Calculated properties

Crystal; Symmetry; Case; Functional; Remark; Result
ScIr3B4; P63/m; r2SCAN structure; r2SCAN + SOC; -; "ballistic-limit conductance per cross-sectional area, current crossing the (0001) plane 0.128 ×10¹⁵ S/m²; ballistic-limit conductance per cross-sectional area, current crossing the (10-10) plane 0.0978 ×10¹⁵ S/m²; ballistic-limit conductance per cross-sectional area, current crossing the (11-20) plane 0.0968 ×10¹⁵ S/m²; ballistic-limit conductance per cross-sectional area, current crossing the (10-11) plane 0.124 ×10¹⁵ S/m²"
orthorhombic PbPdCa; Pnma; r2SCAN structure, axes b < a < c; LAK; -; "ballistic-limit conductance per cross-sectional area, current crossing the (001) plane 0.388 ×10¹⁵ S/m²; ballistic-limit conductance per cross-sectional area, current crossing the (100) plane 0.303 ×10¹⁵ S/m²; ballistic-limit conductance per cross-sectional area, current crossing the (010) plane 0.375 ×10¹⁵ S/m²; ballistic-limit conductance per cross-sectional area, current crossing the (110) plane 0.355 ×10¹⁵ S/m²; ballistic-limit conductance per cross-sectional area, current crossing the (101) plane 0.365 ×10¹⁵ S/m²; ballistic-limit conductance per cross-sectional area, current crossing the (011) plane 0.395 ×10¹⁵ S/m²"
YSn2; Cmcm; r2SCAN structure, axes c < a < b; LAK; -; "ballistic-limit conductance per cross-sectional area, current crossing the (001) plane 0.539 ×10¹⁵ S/m²; ballistic-limit conductance per cross-sectional area, current crossing the (100) plane 0.447 ×10¹⁵ S/m²; ballistic-limit conductance per cross-sectional area, current crossing the (010) plane 0.374 ×10¹⁵ S/m²; ballistic-limit conductance per cross-sectional area, current crossing the (110) plane 0.443 ×10¹⁵ S/m²; ballistic-limit conductance per cross-sectional area, current crossing the (101) plane 0.479 ×10¹⁵ S/m²; ballistic-limit conductance per cross-sectional area, current crossing the (011) plane 0.539 ×10¹⁵ S/m²"
tetragonal Sn2Au4K; I-4c2; r2SCAN structure; r2SCAN + SOC; -; "ballistic-limit conductance per cross-sectional area, current crossing the (001) plane 0.467 ×10¹⁵ S/m²; ballistic-limit conductance per cross-sectional area, current crossing the (100) plane 0.331 ×10¹⁵ S/m²; ballistic-limit conductance per cross-sectional area, current crossing the (110) plane 0.335 ×10¹⁵ S/m²; ballistic-limit conductance per cross-sectional area, current crossing the (101) plane 0.430 ×10¹⁵ S/m²; ballistic-limit conductance per cross-sectional area, current crossing the (111) plane 0.409 ×10¹⁵ S/m²"
orthorhombic Tl5La3; Cmcm; r2SCAN structure, axes b < a < c; DFT (r2SCAN); -; "ballistic-limit conductance per cross-sectional area, current crossing the (001) plane 0.232 ×10¹⁵ S/m²; ballistic-limit conductance per cross-sectional area, current crossing the (100) plane 0.245 ×10¹⁵ S/m²; ballistic-limit conductance per cross-sectional area, current crossing the (010) plane 0.211 ×10¹⁵ S/m²; ballistic-limit conductance per cross-sectional area, current crossing the (110) plane 0.226 ×10¹⁵ S/m²; ballistic-limit conductance per cross-sectional area, current crossing the (101) plane 0.236 ×10¹⁵ S/m²; ballistic-limit conductance per cross-sectional area, current crossing the (011) plane 0.235 ×10¹⁵ S/m²"
bcc niobium; -; -; TASK; not checked against measurements; "ballistic-limit conductance per cross-sectional area, current crossing the (001) plane 1.93 ×10¹⁵ S/m²; ballistic-limit conductance per cross-sectional area, current crossing the (110) plane 1.87 ×10¹⁵ S/m²; ballistic-limit conductance per cross-sectional area, current crossing the (111) plane 1.88 ×10¹⁵ S/m²; average Sharvin conductance per unit area over all plane orientations 1.90 ×10¹⁵ S/m²"
HfPdSi; Pnma; r2SCAN structure, axes b < a < c; DFT (PBEsol); its Fermi surface is small, so slight doping could change this greatly; "ballistic-limit conductance per cross-sectional area, current crossing the (001) plane 0.0402 ×10¹⁵ S/m²; ballistic-limit conductance per cross-sectional area, current crossing the (100) plane 0.0458 ×10¹⁵ S/m²; ballistic-limit conductance per cross-sectional area, current crossing the (010) plane 0.0562 ×10¹⁵ S/m²; ballistic-limit conductance per cross-sectional area, current crossing the (110) plane 0.0556 ×10¹⁵ S/m²; ballistic-limit conductance per cross-sectional area, current crossing the (101) plane 0.0430 ×10¹⁵ S/m²; ballistic-limit conductance per cross-sectional area, current crossing the (011) plane 0.0542 ×10¹⁵ S/m²"
orthorhombic PtCaGe2; Immm; r2SCAN structure, axes a < b < c; r2SCAN + SOC; -; "ballistic-limit conductance per cross-sectional area, current crossing the (001) plane 0.277 ×10¹⁵ S/m²; ballistic-limit conductance per cross-sectional area, current crossing the (100) plane 0.430 ×10¹⁵ S/m²; ballistic-limit conductance per cross-sectional area, current crossing the (010) plane 0.211 ×10¹⁵ S/m²; ballistic-limit conductance per cross-sectional area, current crossing the (110) plane 0.392 ×10¹⁵ S/m²; ballistic-limit conductance per cross-sectional area, current crossing the (101) plane 0.424 ×10¹⁵ S/m²; ballistic-limit conductance per cross-sectional area, current crossing the (011) plane 0.238 ×10¹⁵ S/m²"
hexagonal Rh6MgAs4; P-6m2; r2SCAN structure; LAK; -; "ballistic-limit conductance per cross-sectional area, current crossing the (0001) plane 0.335 ×10¹⁵ S/m²; ballistic-limit conductance per cross-sectional area, current crossing the (10-10) plane 0.322 ×10¹⁵ S/m²; ballistic-limit conductance per cross-sectional area, current crossing the (11-20) plane 0.327 ×10¹⁵ S/m²; ballistic-limit conductance per cross-sectional area, current crossing the (10-11) plane 0.337 ×10¹⁵ S/m²"
HfRuSi; P-62m; r2SCAN structure; r2SCAN + SOC; -; "ballistic-limit conductance per cross-sectional area, current crossing the (0001) plane 0.812 ×10¹⁵ S/m²; ballistic-limit conductance per cross-sectional area, current crossing the (10-10) plane 0.212 ×10¹⁵ S/m²; ballistic-limit conductance per cross-sectional area, current crossing the (11-20) plane 0.210 ×10¹⁵ S/m²; ballistic-limit conductance per cross-sectional area, current crossing the (10-11) plane 0.708 ×10¹⁵ S/m²"
hexagonal ZnCaGe; P63/mmc; r2SCAN structure; DFT (r2SCAN); -; "ballistic-limit conductance per cross-sectional area, current crossing the (0001) plane 0.0504 ×10¹⁵ S/m²; ballistic-limit conductance per cross-sectional area, current crossing the (10-10) plane 0.0505 ×10¹⁵ S/m²; ballistic-limit conductance per cross-sectional area, current crossing the (11-20) plane 0.0507 ×10¹⁵ S/m²; ballistic-limit conductance per cross-sectional area, current crossing the (10-11) plane 0.0516 ×10¹⁵ S/m²"
orthorhombic GaNi2Lu6; Immm; r2SCAN structure, axes a < b < c; r2SCAN + SOC; -; ballistic-limit conductance per cross-sectional area, current crossing the (111) plane 0.209 ×10¹⁵ S/m²
orthorhombic Pb2Y; Cmcm; r2SCAN structure, axes c < a < b; LAK; -; ballistic-limit conductance per cross-sectional area, current crossing the (111) plane 0.506 ×10¹⁵ S/m²
orthorhombic Os5Sc2B4; Pbam; r2SCAN structure, axes c < a < b; r2SCAN + SOC; -; "ballistic-limit conductance per cross-sectional area, current crossing the (001) plane 0.145 ×10¹⁵ S/m²; ballistic-limit conductance per cross-sectional area, current crossing the (100) plane 0.0966 ×10¹⁵ S/m²; ballistic-limit conductance per cross-sectional area, current crossing the (010) plane 0.160 ×10¹⁵ S/m²; ballistic-limit conductance per cross-sectional area, current crossing the (110) plane 0.128 ×10¹⁵ S/m²; ballistic-limit conductance per cross-sectional area, current crossing the (101) plane 0.140 ×10¹⁵ S/m²; ballistic-limit conductance per cross-sectional area, current crossing the (011) plane 0.148 ×10¹⁵ S/m²"
trigonal AlLaSi2; P-3m1; r2SCAN structure; DFT (PBEsol); -; "ballistic-limit conductance per cross-sectional area, current crossing the (0001) plane 0.134 ×10¹⁵ S/m²; ballistic-limit conductance per cross-sectional area, current crossing the (10-10) plane 0.382 ×10¹⁵ S/m²; ballistic-limit conductance per cross-sectional area, current crossing the (11-20) plane 0.391 ×10¹⁵ S/m²; ballistic-limit conductance per cross-sectional area, current crossing the (10-11) plane 0.361 ×10¹⁵ S/m²"
AlB2-type zirconium diboride; -; r2SCAN structure; hybrid DFT (HSE06); -; "ballistic-limit conductance per cross-sectional area, current crossing the (0001) plane 0.316 ×10¹⁵ S/m²; ballistic-limit conductance per cross-sectional area, current crossing the (10-10) plane 0.335 ×10¹⁵ S/m²; ballistic-limit conductance per cross-sectional area, current crossing the (11-20) plane 0.336 ×10¹⁵ S/m²; ballistic-limit conductance per cross-sectional area, current crossing the (10-11) plane 0.335 ×10¹⁵ S/m²"
BiPdSe; P213; r2SCAN structure; DFT (r2SCAN); -; "ballistic-limit conductance per cross-sectional area, current crossing the (001) plane 0.284 ×10¹⁵ S/m²; ballistic-limit conductance per cross-sectional area, current crossing the (110) plane 0.267 ×10¹⁵ S/m²; ballistic-limit conductance per cross-sectional area, current crossing the (111) plane 0.270 ×10¹⁵ S/m²"
orthorhombic NiYC2; Amm2; r2SCAN structure, axes a < b < c; LAK; the lattice has imaginary phonons at 295 K in one or more functionals; "ballistic-limit conductance per cross-sectional area, current crossing the (001) plane 0.171 ×10¹⁵ S/m²; ballistic-limit conductance per cross-sectional area, current crossing the (100) plane 0.573 ×10¹⁵ S/m²; ballistic-limit conductance per cross-sectional area, current crossing the (010) plane 0.277 ×10¹⁵ S/m²; ballistic-limit conductance per cross-sectional area, current crossing the (110) plane 0.458 ×10¹⁵ S/m²; ballistic-limit conductance per cross-sectional area, current crossing the (101) plane 0.497 ×10¹⁵ S/m²; ballistic-limit conductance per cross-sectional area, current crossing the (011) plane 0.243 ×10¹⁵ S/m²"
NbRh3; P63/mmc; r2SCAN structure; DFT (PBEsol); -; "ballistic-limit conductance per cross-sectional area, current crossing the (0001) plane 0.806 ×10¹⁵ S/m²; ballistic-limit conductance per cross-sectional area, current crossing the (10-10) plane 0.735 ×10¹⁵ S/m²; ballistic-limit conductance per cross-sectional area, current crossing the (11-20) plane 0.730 ×10¹⁵ S/m²; ballistic-limit conductance per cross-sectional area, current crossing the (10-11) plane 0.857 ×10¹⁵ S/m²"
orthorhombic Y2B3C2; Cmmm; r2SCAN structure, axes a < c < b; DFT (PBEsol); -; "ballistic-limit conductance per cross-sectional area, current crossing the (001) plane 0.475 ×10¹⁵ S/m²; ballistic-limit conductance per cross-sectional area, current crossing the (100) plane 0.532 ×10¹⁵ S/m²; ballistic-limit conductance per cross-sectional area, current crossing the (010) plane 0.671 ×10¹⁵ S/m²; ballistic-limit conductance per cross-sectional area, current crossing the (110) plane 0.541 ×10¹⁵ S/m²; ballistic-limit conductance per cross-sectional area, current crossing the (101) plane 0.518 ×10¹⁵ S/m²; ballistic-limit conductance per cross-sectional area, current crossing the (011) plane 0.496 ×10¹⁵ S/m²"
orthorhombic Al2Au3Sr; Pnma; r2SCAN structure, axes b < c < a; DFT (r2SCAN); -; "ballistic-limit conductance per cross-sectional area, current crossing the (001) plane 0.336 ×10¹⁵ S/m²; ballistic-limit conductance per cross-sectional area, current crossing the (100) plane 0.308 ×10¹⁵ S/m²; ballistic-limit conductance per cross-sectional area, current crossing the (010) plane 0.361 ×10¹⁵ S/m²; ballistic-limit conductance per cross-sectional area, current crossing the (110) plane 0.353 ×10¹⁵ S/m²; ballistic-limit conductance per cross-sectional area, current crossing the (101) plane 0.326 ×10¹⁵ S/m²; ballistic-limit conductance per cross-sectional area, current crossing the (011) plane 0.356 ×10¹⁵ S/m²"
hexagonal AlZr5Sb3; P63/mcm; r2SCAN structure; DFT (PBEsol); -; "ballistic-limit conductance per cross-sectional area, current crossing the (0001) plane 0.276 ×10¹⁵ S/m²; ballistic-limit conductance per cross-sectional area, current crossing the (10-10) plane 0.249 ×10¹⁵ S/m²; ballistic-limit conductance per cross-sectional area, current crossing the (11-20) plane 0.248 ×10¹⁵ S/m²; ballistic-limit conductance per cross-sectional area, current crossing the (10-11) plane 0.271 ×10¹⁵ S/m²"
HfMoP; P-62m; r2SCAN structure; LAK; -; "ballistic-limit conductance per cross-sectional area, current crossing the (0001) plane 0.384 ×10¹⁵ S/m²; ballistic-limit conductance per cross-sectional area, current crossing the (10-10) plane 0.221 ×10¹⁵ S/m²; ballistic-limit conductance per cross-sectional area, current crossing the (11-20) plane 0.221 ×10¹⁵ S/m²; ballistic-limit conductance per cross-sectional area, current crossing the (10-11) plane 0.351 ×10¹⁵ S/m²"
cubic Laves phase Al2La; Fd-3m; -; TASK; not checked against measurements; "ballistic-limit conductance per cross-sectional area, current crossing the (001) plane 0.419 ×10¹⁵ S/m²; ballistic-limit conductance per cross-sectional area, current crossing the (110) plane 0.419 ×10¹⁵ S/m²; ballistic-limit conductance per cross-sectional area, current crossing the (111) plane 0.421 ×10¹⁵ S/m²; average Sharvin conductance per unit area over all plane orientations 0.421 ×10¹⁵ S/m²"
rhombohedral Al4Zr2C5; R-3m; r2SCAN structure; LAK; -; "ballistic-limit conductance per cross-sectional area, current crossing the (0001) plane 0.0939 ×10¹⁵ S/m²; ballistic-limit conductance per cross-sectional area, current crossing the (10-10) plane 0.200 ×10¹⁵ S/m²; ballistic-limit conductance per cross-sectional area, current crossing the (11-20) plane 0.202 ×10¹⁵ S/m²; ballistic-limit conductance per cross-sectional area, current crossing the (10-11) plane 0.200 ×10¹⁵ S/m²"
tetragonal Al2Mg; I41/amd; r2SCAN structure; LAK; -; "ballistic-limit conductance per cross-sectional area, current crossing the (001) plane 0.888 ×10¹⁵ S/m²; ballistic-limit conductance per cross-sectional area, current crossing the (100) plane 0.986 ×10¹⁵ S/m²; ballistic-limit conductance per cross-sectional area, current crossing the (110) plane 1.02 ×10¹⁵ S/m²; ballistic-limit conductance per cross-sectional area, current crossing the (101) plane 0.983 ×10¹⁵ S/m²; ballistic-limit conductance per cross-sectional area, current crossing the (111) plane 1.02 ×10¹⁵ S/m²"
CaNiGeH; P4/nmm; r2SCAN structure; r2SCAN + SOC; -; "ballistic-limit conductance per cross-sectional area, current crossing the (001) plane 0.0672 ×10¹⁵ S/m²; ballistic-limit conductance per cross-sectional area, current crossing the (100) plane 0.609 ×10¹⁵ S/m²; ballistic-limit conductance per cross-sectional area, current crossing the (110) plane 0.588 ×10¹⁵ S/m²; ballistic-limit conductance per cross-sectional area, current crossing the (101) plane 0.553 ×10¹⁵ S/m²; ballistic-limit conductance per cross-sectional area, current crossing the (111) plane 0.560 ×10¹⁵ S/m²"
orthorhombic PbMgCa; Pnma; r2SCAN structure, axes b < a < c; DFT (PBEsol); its Fermi surface is small, so slight doping could change this greatly; "ballistic-limit conductance per cross-sectional area, current crossing the (001) plane 0.0546 ×10¹⁵ S/m²; ballistic-limit conductance per cross-sectional area, current crossing the (100) plane 0.0364 ×10¹⁵ S/m²; ballistic-limit conductance per cross-sectional area, current crossing the (010) plane 0.0496 ×10¹⁵ S/m²; ballistic-limit conductance per cross-sectional area, current crossing the (110) plane 0.0475 ×10¹⁵ S/m²; ballistic-limit conductance per cross-sectional area, current crossing the (101) plane 0.0490 ×10¹⁵ S/m²; ballistic-limit conductance per cross-sectional area, current crossing the (011) plane 0.0498 ×10¹⁵ S/m²"
orthorhombic barium monosilicide; Cmcm; r2SCAN structure, axes c < a < b; hybrid DFT (HSE06); -; ballistic-limit conductance per cross-sectional area, current crossing the (111) plane 0.104 ×10¹⁵ S/m²
hexagonal close-packed osmium; -; r2SCAN structure; LAK; -; "ballistic-limit conductance per cross-sectional area, current crossing the (0001) plane 1.41 ×10¹⁵ S/m²; ballistic-limit conductance per cross-sectional area, current crossing the (10-10) plane 1.07 ×10¹⁵ S/m²; ballistic-limit conductance per cross-sectional area, current crossing the (11-20) plane 1.13 ×10¹⁵ S/m²; ballistic-limit conductance per cross-sectional area, current crossing the (10-11) plane 1.29 ×10¹⁵ S/m²"
rhombohedral Ir2La3; R-3; r2SCAN structure; hybrid DFT (HSE06); the structure isn't fully relaxed; "ballistic-limit conductance per cross-sectional area, current crossing the (0001) plane 0.237 ×10¹⁵ S/m²; ballistic-limit conductance per cross-sectional area, current crossing the (10-10) plane 0.249 ×10¹⁵ S/m²; ballistic-limit conductance per cross-sectional area, current crossing the (11-20) plane 0.248 ×10¹⁵ S/m²; ballistic-limit conductance per cross-sectional area, current crossing the (10-11) plane 0.249 ×10¹⁵ S/m²"
orthorhombic Ga3Pd5; Pbam; r2SCAN structure, axes c < a < b; DFT (PBEsol); -; "ballistic-limit conductance per cross-sectional area, current crossing the (001) plane 0.458 ×10¹⁵ S/m²; ballistic-limit conductance per cross-sectional area, current crossing the (100) plane 0.401 ×10¹⁵ S/m²; ballistic-limit conductance per cross-sectional area, current crossing the (010) plane 0.382 ×10¹⁵ S/m²; ballistic-limit conductance per cross-sectional area, current crossing the (110) plane 0.394 ×10¹⁵ S/m²; ballistic-limit conductance per cross-sectional area, current crossing the (101) plane 0.443 ×10¹⁵ S/m²; ballistic-limit conductance per cross-sectional area, current crossing the (011) plane 0.457 ×10¹⁵ S/m²"